First-principles data

parallel bilayer of CdI2-type CaCl2 on InSe in AbbA CaB stacking, sites lettered from the bottom, anions in capitals, strained to a common lattice by HSE06-D3(BJ) on r2SCAN+rVV10 geometries (remark: not checked against measurements; sensitive to the layer spacing, which this method didn't relax) => energy relative to AbbA BcA stacking -8.25 meV per unit cell